DFT results

compound; case; method; remark; Bader charge of As (ground state) [e]; Bader charge of As (with the core hole, counting its charge) [e]
clean GaAs(110); "surface As atom (bonded to 3 Ga, and to Al of the adsorbate; 0.2 Å below the adsorbate-free surface's top heavy atom) beside intact adsorbed AlEt3, coverage 0.74 per nm²"; r2SCAN on r2SCAN+rVV10 geometries; partly dissociated, with a bond stretched by over 18%; -1.01; -0.96